First-principles data

We ran r²SCAN with the coupling to phonons on orthorhombic Ni4Sc3As4 (Immm) and found that its Sommerfeld coefficient γ in r2SCAN, with any correction for spin-orbit coupling is 11.03 mJ/(mol K²). We ran r²SCAN with the coupling to phonons on cubic Ga2RhRu (Fm-3m) (spin-orbit: if heavy) and found that its Sommerfeld coefficient γ in r2SCAN, with any correction for spin-orbit coupling is 2.78 mJ/(mol K²). We ran r²SCAN with the coupling to phonons on orthorhombic RuMo2Nb3 (Cmmm) and found that its Sommerfeld coefficient γ in r2SCAN, with any correction for spin-orbit coupling is 12.15 mJ/(mol K²). When orthorhombic GaNb3C (Cmcm) is calculated with r²SCAN with the coupling to phonons, the Sommerfeld coefficient γ in r2SCAN, with any correction for spin-orbit coupling is 8.18 mJ/(mol K²). We ran r²SCAN with the coupling to phonons on orthorhombic CuScSi (Pnma) (spin-orbit: if heavy) and found that its Sommerfeld coefficient γ in r2SCAN, with any correction for spin-orbit coupling is 2.55 mJ/(mol K²). When tetragonal W7Ta (P4/mmm) is calculated with Eliashberg theory (on r²SCAN's linear response, with PBEsol's spin-orbit correction), the Sommerfeld coefficient γ in r2SCAN, with any correction for spin-orbit coupling is 6.91 mJ/(mol K²), the superconducting temperature by anisotropic Eliashberg theory in r2SCAN, with any correction for spin-orbit coupling is 0.0 K, the electron-phonon coupling λ is 0.18, the superconducting temperature by isotropic Eliashberg theory is 0.0 K, the product of λ and the phonons' mean square energy in r2SCAN, with any correction for spin-orbit coupling is 74 meV² and the logarithmic mean energy of the phonons that couple in r2SCAN, with any correction for spin-orbit coupling is 18.8 meV. When Ti3ON3 (I-43m) is calculated with r²SCAN with the coupling to phonons, the Sommerfeld coefficient γ in r2SCAN, with any correction for spin-orbit coupling is 5.13 mJ/(mol K²). We ran r²SCAN with the coupling to phonons on tetragonal In6YLa (P4/mmm) and found that its Sommerfeld coefficient γ in r2SCAN, with any correction for spin-orbit coupling is 14.87 mJ/(mol K²).